According to r2SCAN+SOC, a neutral vacancy on the Cu sublattice (site 2 of 3) in orthorhombic Cu2GeTe3 (Fdd2) (24-atom cell, from the pure elements) (remark: doubtful: it includes the strain energy of another functional's geometry) has a formation energy E_f of 0.4 eV.

At the HSE06 level, the tetragonal Zn3Se2Te(100) surface (I-4m2) (4.1 Å film) shows a γ_surf of 0.2 J m-2.

At the MS-B86bl level, a neutral H vacancy in a sheet of H3OBr (35-atom cell) (remark: doubtful) shows an ionization potential (IP) of 7.2 eV.

According to SevenNet-l3i5 (machine-learned potential), the (101) surface of CsRu2As2 (I4/mmm) (11.6 Å film) has a γ_surf of 0.9 J m-2.